{"compound": "InAl3As4", "space_group": "P-43m, No. 215", "system": "W_Al, chemically ordered alloy", "method": "r2SCAN", "remark": "this charge state isn't settled", "distance from the W atom to its nearest neighbour, As (charge -1) [Å]": 2.46, "displacement of the W atom from the lattice site (charge -1) [Å]": 0.01}